Calculated properties

Ru2BiKO6 in P4/mmm was studied in SevenNet-l3i5 (machine-learned potential) (remark: without LO-TO splitting), where its highest zone-center phonon equals 593 cm⁻¹.